First-principles data

RPBE on rescaled r2SCAN geometries gives a free-standing 0.71 nm thick (10-10) film of Os (P63/mmc) (6 atomic layers, both faces Os-terminated and cut 0.79 Å above the next layer) (remark: functionals differ widely on its moments) a largest local magnetic moment on any atom of 0.00 Bohr magnetons.
LAK on r2SCAN geometries gives a Zn atom (bonded to 4 O; 3.08 Å from the defect) at an O vacancy holding two H (charge 0; as two H on metals; the missing O was bonded to 1 Ga and 3 Zn; nearest metals Zn at 1.6 Å, Ga at 1.9 Å, Zn at 1.9 Å, Zn at 3.0 Å and Zn at 3.2 Å) in amorphous oxide of Ga and Zn in the atomic ratio 1:2 (remark: such values missed their lab check; a learned potential made the glass) a ⁶⁷Zn quadrupole coupling constant (C_Q) of 37.8 MHz.
r2SCAN predicts that Pt_Ti at the unstable stacking fault along the 1/2[1-10] slip path on (110) in TiN (Fm-3m) has a Q_Bader(Pt), site nearest the fault plane of 0.15 e, a d_min(Pt–X) at the site nearest the fault plane, X = any neighboring atom of 1.968 angstrom, a Q_Bader(Pt), far from the fault of 0.17 e, a dNN(Pt) far from the fault of 2.013 angstrom and a V_rel (far from the fault) of 7.6 Å^3.
r2SCAN+rVV10 predicts that a shorted metal-ferroelectric-metal structure of Pca2_1 Hf0.5Zr0.5O2(111) with Ru(0001) as top and bottom electrodes (6 cation planes thick, ordered alloy, hcp Ru strained to fit the film, abrupt single-domain model, polarization counted from cubic fluorite, with 1/2 O removed and 1/2 F added for each outermost cation at its top interface, polarized toward the top interface) (remark: not checked against measurements; includes any change in the interface's reconstruction) has an energy change from the stoichiometric interface (relative to O2 and F2 at 0 K, uncorrected) of -0.24 eV per O replaced.
PBE0-D3(BJ)//ωB97X-D3(BJ) predicts that the gas-phase electron-impact dissociative ionization e + NH2OH → NH2⁺ + OH + 2e (parent molecule: hydroxylamine) has a thermochemical onset at 0 K of 13.69 eV.
r2SCAN gives an In atom (bonded to 6 O; 3.48 Å from the defect) at an O vacancy holding one H (charge -1; as H on metal; the missing O was bonded to 1 In, 1 Ga and 2 Zn; nearest metals Ga at 1.9 Å, Zn at 2.4 Å, Zn at 2.5 Å, In at 2.9 Å and Ga at 3.4 Å) in a-InGaZnO4 cooled at a rate of 270 × 10¹² K/s (remark: such values missed their lab check, which had only other elements; a learned potential made the glass; it may ionize in a larger cell; metals trap two of the electrons, and in HSE06 such forms are almost never as stable as charge +1; the sign means little, as η is near 1) a nuclear quadrupole interaction constant C_Q(¹¹⁵In) of 152 MHz and an asymmetry parameter η of the electric field gradient tensor of 0.93.
r2SCAN gives an O vacancy with added N near the interface of SiO2 on Si0.5Ge0.5(001) strained to Si (0.3 Å from interface 1 on the Si0.5Ge0.5 side) (remark: one site in one model; shallow levels aren't counted) a charge state stable throughout the band gap of Si0.5Ge0.5 of -1 e.
rev-vdW-DF2 gives an adlayer of CHC on Si-terminated PtSi(011) (axes b < a < c) (1.58 nm² cell) (remark: the surface itself rearranges) a WF at 7.6 per nm² of 3.65 eV, an average net Bader charge on each adsorbate at 7.6 nm^-2 of -0.78 e, a WF at 10.1 per nm² of 3.68 eV, an average net Bader charge on each adsorbate at 10.1 nm^-2 of -0.78 e, a WF at 10.8 per nm² of 3.52 eV and an average net Bader charge on each adsorbate at 10.8 nm^-2 of -0.79 e.
transition-state theory with Eckart tunneling on CCSD(T)//ωB97X-D3(BJ) gives the gas-phase abstraction AlH(CH3)2 + NH2 → Al(CH3)2 + NH3 (remark: this method's rates of abstraction were about tenfold off measurements; in ωB97M-V at 300 °C it's limited by collisions, so only an upper bound; overstated, as the saddle lies below the reactants) a log10(k∞/cm³ molecule⁻¹ s⁻¹) at 100 °C of -9.2, a log10(k∞/cm³ molecule⁻¹ s⁻¹) at 200 °C of -9.2, a log10(k∞/cm³ molecule⁻¹ s⁻¹) at 300 °C of -9.1 and a log10(k∞/cm³ molecule⁻¹ s⁻¹) at 400 °C of -9.1.
HISS + one-dimensional multiphonon theory with HSE06 coupling gives the complex formed by a missing O atom and H in an interstitial position (V_O–H_i) in wurtzite ZnO (total magnetic moment 1 μB for q = +2 and 0 μB for q = +1, metastable configuration at q = +1) (remark: one charge is never the lowest (negative U); the pair isn't bound at some charges; other routes probably dominate; such values missed their lab check badly, and real capture can be far faster) a direct multiphonon hole capture cross-section at room temperature, charge state +1 of 2.9e-20 cm².
B2GP-PLYP-D3(BJ)//ωB97X-D3(BJ) predicts that the dissociative attachment process e + IrBr(CO)3 → Br⁻ + Ir(CO)3 in the gas phase (remark: not checked against measurements) has a thermochemical onset at 0 K of 0.31 eV.
r2SCAN gives a Ga atom (bonded to 4 O; 3.16 Å from the defect) at interstitial H (charge +1; as a hydroxyl; nearest metals In at 2.7 Å, Ga at 2.7 Å, In at 2.8 Å, In at 2.8 Å and Ga at 3.2 Å) in amorphous indium gallium zinc oxide with an atomic ratio of In:Ga:Zn = 4:2:3 (remark: such values missed their lab check; a learned potential made the glass) a C_Q (e²qQ/h) of ⁷¹Ga of 15.5 MHz and an asymmetry parameter η of the electric field gradient tensor of 0.67.
r2SCAN + spin-orbit coupling + Boltzmann transport with a constant relaxation time predicts that Lu3Cu4Ge4 (Immm) (structure optimized with r2SCAN, axes chosen so that c > b > a) (remark: the same calculation in r2SCAN missed its lab check on Hall coefficients for a constant mean free path; a component's sign depends on the scattering that is assumed; so anisotropic that a polycrystal's value can lie far from the mean) has an ordinary Hall coefficient for B ∥ a and ωcτ ≪ 1 at 295 K (RH < 0 for electrons) of 5.81 ×10⁻¹⁰ m³/C, an ordinary RH at 295 K (H ∥ b, low-field limit, negative if electron-like) of -0.174 ×10⁻¹⁰ m³/C, an ordinary weak-field Hall coefficient at 295 K with the field along the c axis (negative for electron-like carriers) of 9.44 ×10⁻¹⁰ m³/C and an ordinary Hall effect (OHE) coefficient averaged over orientations at 295 K (weak field, negative for electrons) of 5.03 ×10⁻¹⁰ m³/C.
r2SCAN+rVV10 predicts that Al (single atom) / free-standing pristine 1L 1T-PtSe2 (relaxed adsorption geometry) (remark: the spin state depends on the k-mesh) has a Hirshfeld-partitioned spin magnetization on Al of 0.04 Bohr magnetons and a total magnetisation of 1 Bohr magnetons.
RPBE predicts that a single Nb adatom on one layer of pseudomorphic Nb on W(110) (remark: the same calculation in r2SCAN+rVV10 missed its lab check on metal adatoms; the added element's arrangement is assumed) has a ΔE_ads from the free atom (negative = exothermic) of -4.780 eV.
r2SCAN+rVV10 predicts that the etch step (*O)(*Si)(*SiCl)SiCl + Cl2(g) → (*Si)(*SiCl)SiCl2 + *OCl (Cl2 breaking the Si-O back bond; O inserted in one of its back bonds) on Cl-Si(100) surface (2×1, 1 Cl on each dimer atom) (1.18 nm² slab model) has a change in zero-point energy from the separated reactants to the product of 0.01 eV.